Calculated properties

* previously adsorbate-free (110) face of GaAs loaded with 0.7 HF per square nanometer, 1.35 nm² slab cell: rev-vdW-DF2//r2SCAN+rVV10 (remark: r2SCAN+rVV10 missed its lab check on level shifts) ΔE_vac vs. the unmodified surface (referenced to the potential deep in the slab) 0.21 eV
* OH-terminated amorphous HfO2 (6.7 nm⁻² initially) after OH-to-Cl exchange of 1.7 nm⁻², 1.20 nm² slab cell: r2SCAN+rVV10 (remark: a rebuilt layer, which a real surface needn't reach; one patch of a glass that a learned potential made) ΔE_vac vs. the unmodified surface (referenced to the potential deep in the slab) 0.57 eV
* silanol-terminated alpha-quartz SiO2 (0001) surface (9.7 geminal OH/nm²) after a HF uptake of 2.8 molecules/nm², 1.44 nm² slab cell: r2SCAN+rVV10 ΔE_vac vs. the unmodified surface (referenced to the potential deep in the slab) -0.05 eV
* rearranged form of bare β-Si3N4(0001), after replacing 2 N by 3 O at 2.7 places per nm², 1.50 nm² slab cell: rev-vdW-DF2//r2SCAN+rVV10 (remark: a rebuilt layer, which a real surface needn't reach) ΔE_vac vs. the unmodified surface (referenced to the potential deep in the slab) 0.21 eV
* a rearranged form of amorphous Al2O3 with F, after replacing 2.7 O per nm² by 2 F each, 1.11 nm² cell: HSE06//r2SCAN+rVV10 (remark: one patch of a glass that a learned potential made) ΔE_vac vs. the unmodified surface (referenced to the potential deep in the slab) 0.27 eV
* Si(100) 2×1 with both atoms of every dimer bearing one H, and F in place of 6.8 H per nm², 1.18 nm² slab cell: r2SCAN+rVV10 (remark: this method missed its lab check on level shifts) ΔE_vac vs. the unmodified surface (referenced to the potential deep in the slab) 1.60 eV
* hydroxylated rutile SnO2(110), with 4.7 terminal OH and 4.7 bridging OH per nm², after adsorbing 1.6 HCl per nm², 1.29 nm² slab cell: r2SCAN+rVV10 (remark: sensitive to the slab's thickness) ΔE_vac vs. the unmodified surface (referenced to the potential deep in the slab) 0.13 eV
* hydroxylated β-Ga2O3(010) (terminal OH: 5.8 nm⁻², bridging OH: 5.8 nm⁻²) after 11.6 OH → Br substitutions per nm², 1.37 nm² slab cell: rev-vdW-DF2//r2SCAN+rVV10 (remark: a rebuilt layer, which a real surface needn't reach) ΔE_vac vs. the unmodified surface (referenced to the potential deep in the slab) 1.41 eV
* initially bare bixbyite In2O3(111) surface after replacement of 5.1 O/nm² with F (2 F per O replaced), 1.78 nm² slab cell: rev-vdW-DF2//r2SCAN+rVV10 (remark: a rebuilt layer, which a real surface needn't reach) ΔE_vac vs. the unmodified surface (referenced to the potential deep in the slab) 0.65 eV
* initially bare monoclinic ZrO2(-111), after replacing 0.8 O per nm² by 2 Cl each, 1.33 nm² cell: HSE06//r2SCAN+rVV10 ΔE_vac vs. the unmodified surface (referenced to the potential deep in the slab) 0.39 eV
* OH-terminated a-InGaZnO4 with 3.4 HCl/nm² adsorbed (rearranged structure), 1.16 nm² slab cell: rev-vdW-DF2//r2SCAN+rVV10 (remark: a rebuilt layer, which a real surface needn't reach; one patch of a glass that a learned potential made) ΔE_vac vs. the unmodified surface (referenced to the potential deep in the slab) 1.20 eV
* initially bare anatase TiO2(101), after replacing 3.4 O per nm² by S, 1.16 nm² slab cell: HSE06//r2SCAN+rVV10 ΔE_vac vs. the unmodified surface (referenced to the potential deep in the slab) 0.63 eV
* GaN(0001), with OH on three in four of the top Ga atoms and H2O on the rest, after replacing 8.6 OH per nm² by F, 1.05 nm² cell: rev-vdW-DF2//r2SCAN+rVV10 (remark: the polar slab has an unscreened field; the starting surface has a lower form) ΔE_vac vs. the unmodified surface (referenced to the potential deep in the slab) 1.68 eV
* AlN(10-10), with one NH2 on each top Al and one H on each top N, after adsorbing 2.2 HCl per nm², 0.93 nm² cell: HSE06//r2SCAN+rVV10 ΔE_vac vs. the unmodified surface (referenced to the potential deep in the slab) 1.26 eV
* initially bare InP(110), after adsorbing 6.1 HBr per nm², 1.47 nm² cell: RPBE//r2SCAN+rVV10 (remark: a rebuilt layer, which a real surface needn't reach; r2SCAN+rVV10 missed its lab check on level shifts) ΔE_vac vs. the unmodified surface (referenced to the potential deep in the slab) 1.54 eV
* initially bare Ge(100), with buckled dimers (p(2×2)), after adsorbing 9.4 O per nm², 1.28 nm² cell: HSE06//r2SCAN+rVV10 (remark: a rebuilt layer, which a real surface needn't reach; r2SCAN+rVV10 missed its lab check on level shifts) ΔE_vac vs. the unmodified surface (referenced to the potential deep in the slab) 0.74 eV